Calculated properties

HSE12 run on TbIrSi3 (space group I4mm) finished: net magnetic moment μ = 1.2 μB per atom